DFT results

r2SCAN+SOC gives rhombohedral ordered Cd0.2Zn0.8S (space group R3m) an electron band mass of 0.19 m_0.
BEEF-vdW gives tetragonal Na5PS (space group P4/mmm) an electron band mass of 0.14 m_0.
r2SCAN gives Ga4AlBAs6 (space group P3m1) (remark: doubtful: the gap is so narrow that the bands may be inverted) an electron band mass of 0.09 m_0.
PBEsol gives triclinic AgZnInSeS2 (space group P1) (remark: doubtful: the gap is so narrow that the bands may be inverted) an electron band mass of 0.09 m_0.
LDA predicts that rhombohedral NaHSe (sodium hydrogen selenide) (space group R-3m) has an electron band mass of 0.32 m_0.
LDA gives triclinic Mg4Sn3GeAs8 (space group P1) an electron band mass of 0.05 m_0.
rev-vdW-DF2 gives AlSiTe (space group R-3m) (remark: doubtful: two programs disagree under rev-vdW-DF2) an electron band mass of 0.48 m_0.
rSCAN gives tetragonal gold gallium sulfide (AuGaS2) (space group I-42d) an electron band mass of 0.08 m_0.